crystal; symmetry; theory; magnetic moment [μ_B/atom]
orthorhombic Cl3FOs; Pmma; r2SCAN+rVV10; 0.0
orthorhombic Co2GaHf2; Immm; r²SCAN; 0.3
tetragonal Ag2InMnS4; I-4; r²SCAN; 0.5
tetragonal CrSiTi; P4/nmm; r²SCAN; 0.0